Computed values

Crystal & Space group & System & Method & Remark & Formation energy [eV/atom] \\
\hline
trigonal HfCo₂P₂ & P-3m1 & - & HSE06 hybrid DFT & doubtful: it includes the strain energy of another functional's geometry & -0.7 \\
W2TiS2Se4 & P3m1 & - & r2SCAN+rVV10 & doubtful: it includes the strain energy of another functional's geometry & -0.9 \\
monoclinic Pb₃S₂Se & C2/c & - & DFT-LDA & - & -0.7 \\
tetragonal MnFe₂Pt₂Pd₅ & P4mm & - & PET-OMat-S (machine-learned potential) & - & -0.1 \\
cubic VMnFeGa & P-43m & - & r2SCAN meta-GGA & doubtful & -0.2 \\
tetragonal BaSrZrS₄ & I4mm & - & DFT (PBEsol) & - & -1.9 \\
rhombohedral Sr₈Ir₄CoPt₃ & R3m & - & DFT (PBEsol) & - & -0.3 \\
perovskite potassium magnesium fluoride & Pm-3m & - & r2SCAN meta-GGA & - & -3.6 \\
orthorhombic TaMoN₂ & Pmm2 & Pmm2-ordered, unlike-pair fraction 17% & rev-vdW-DF2 & doubtful: it includes the strain energy of another functional's geometry & -1.0 \\
monoclinic In₆Te₂S & C2/m & - & MS0 & doubtful: it includes the strain energy of another functional's geometry & -0.2 \\
BaInO3 & Pm-3m & - & DFT (PBEsol) & - & -1.9 \\
tetragonal TiAu₂In & P4/mmm & - & WC & doubtful: it includes the strain energy of another functional's geometry & -0.3 \\